the reaction SbO(OH)2(g) + e⁻ → SbO(OH)(g) + OH⁺(g) + 2e⁻ was studied in r2SCAN-D4//ωB97X-D3(BJ) (remark: not checked against measurements), where its 0 K thermochemical limit for the reaction equals 14.90 eV.

the reaction RuO2H2(g) + e⁻ → RuO2H⁻(g) + H(g) was studied in CCSD(T)//ωB97X-D3(BJ) (remark: not checked against measurements; some of this molecule's thresholds have a large triples correction), where its 0 K thermochemical limit for the reaction equals 0.14 eV.

Within PBE0-D3(BJ)//ωB97X-D3(BJ), the EI fragmentation pathway CaH + e⁻ → Ca⁺ + H + 2e⁻ (gas phase) (remark: not checked against measurements) is found to have a 0 K thermochemical limit for the reaction of 7.81 eV.

the gas-phase dissociative electron attachment e⁻ + ZnMe(OiPr) → ZnMe⁻ + OiPr was studied in r2SCAN-D4//ωB97X-D3(BJ) (remark: not checked against measurements), where its 0 K thermochemical limit for the reaction equals 2.92 eV.

Within CCSD(T)//ωB97X-D3(BJ), the gas-phase ion-pair formation e⁻ + ZrF(NMe2) → Zr(NMe2)⁺ (rearranged) + F⁻ + e⁻ (remark: not checked against measurements; a ground state's spin is unsure) is found to have a 0 K thermochemical limit for the reaction of 9.08 eV.

Within ωB97M-V//ωB97X-D3(BJ), the gas-phase dissociative electron attachment e⁻ + PMe2(OSiMe3) → PMe(OSiMe3)⁻ + CH3 (remark: not checked against measurements) is found to have a 0 K thermochemical limit for the reaction of 2.47 eV.

Within B2GP-PLYP-D3(BJ)//ωB97X-D3(BJ), Cl⁻ formation from gaseous WHCl3 by electron-induced ion-pair dissociation, leaving WHCl2⁺ (remark: not checked against measurements) is found to have a 0 K thermochemical limit for the reaction of 8.88 eV.

the gas-phase dissociative ionization e⁻ + CuCp(PH3) → Cu(PH3)⁺ + Cp + 2 e⁻ was studied in r2SCAN-D4//ωB97X-D3(BJ) (remark: not checked against measurements), where its 0 K thermochemical limit for the reaction equals 9.74 eV.

Within B2GP-PLYP-D3(BJ)//ωB97X-D3(BJ), the reaction MoO(NH2)(g) + e⁻ → MoO(g) + NH2⁺(g) + 2e⁻ (remark: not checked against measurements) is found to have a 0 K thermochemical limit for the reaction of 15.15 eV.

Within ωB97M-V//ωB97X-D3(BJ), the gas-phase dissociative electron attachment e⁻ + Zn(allyl)2 → Zn(allyl) + allyl⁻ (remark: not checked against measurements) is found to have a 0 K thermochemical limit for the reaction of 1.87 eV.

Within PBE0-D3(BJ)//ωB97X-D3(BJ), the ionizing collision of an electron with a free TaCl5 molecule producing TaCl4 + Cl⁺ + 2e (remark: not checked against measurements) is found to have a 0 K thermochemical limit for the reaction of 16.61 eV.

Within B2GP-PLYP-D3(BJ)//ωB97X-D3(BJ), the gas-phase dissociative ionization e⁻ + Cu(hfac)(vtms) → Cu(vtms)⁺ (rearranged) + hfac + 2 e⁻ (hfac: hexafluoroacetylacetonato, vtms: vinyltrimethylsilane) (remark: not checked against measurements) is found to have a 0 K thermochemical limit for the reaction of 10.91 eV.